1. KPbIO6 (P312), (0001) surface: r2SCAN (remark: may be polar) surface energy γ 0.7 J/m^2